Task: estimate the HSE06+BSE result for BaMgSe2 [R3m].
Answer: refractive index at 589 nm with excitons 2.770

Task: estimate the G0W0+BSE result for La2Zr2O7 [C2/m].
Answer: refractive index at 589 nm with excitons 1.997

Q: What does HSE06+BSE give for Mg3ZnO4 [Cmmm] (at 8 GPa)?
A: The refractive index at 589 nm with excitons is 1.887.

Task: estimate the HSE06+BSE result for A-type Y2O3 [P-3m1] ([0001]–[11-20] shear strain: +3.6%).
Answer: refractive index at 589 nm with excitons 2.167
Experimentally, unstrained Y2O3 (Ia-3) has a refractive index of 1.915 (single crystal, at 570 nm, 300 K).